We ran r2SCAN+rVV10 on r2SCAN geometries on the recoil ejection of SiF from the surface of bare p(2×2) buckled-dimer (100) surface of silicon modified by adding 3.4 HF per square nanometer (kick along the outward normal to the group SiF as a whole, which has 3 Si-Si bonds to the surface and whose Si lies 1.51 Å below the highest atom, 1.18 nm² cell at 0 K) (remark: the same calculation in r2SCAN missed its lab check on differences between elements' cohesive energies) and found that its energy required to fully detach neutral SiF without re-optimisation of either fragment is 6.57 eV.
When the aqueous reaction HOOCCOOH + Ga(OH)2(NHGa(OH)2(H2O))(H2O) → Ga(OH)2(OC(O)(C(O)(OH)))(H2O) + Ga(OH)2(NH2)(H2O) (undissociated molecules at 1 mol/L in pure water, no explicit solvent) is calculated with DLPNO-CCSD(T)/CBS//B3LYP-D4 plus ωB97M-V/SMD solvation (remark: checked against only a few measurements), the reaction Gibbs energy ΔrG at 25 °C is -36.7 kJ mol⁻¹.
We ran ωB97M-V//ωB97X-D3(BJ) on the gas-phase dissociative electron attachment e⁻ + ZrCl3(NEt2) → ZrCl2(NEt2) + Cl⁻ (remark: not checked against measurements) and found that its 0 K thermochemical limit for the reaction is 1.44 eV.
When ligand exchange between [TeO(HO2)(OH)4]⁻ and H2O2 yielding [TeO(HO2)2(OH)3]⁻ and H2O in aqueous solution (ligand, in any protonation state: peroxide) is calculated with DLPNO-CCSD(T)/CBS//B3LYP-D4 plus ωB97M-V/SMD solvation with no outer waters (remark: not checked against measurements, and ωB97M-V/SMD's mean absolute error on binding constants is 8.1 log units), the common logarithm of the reaction equilibrium constant at 25 °C is 0.1.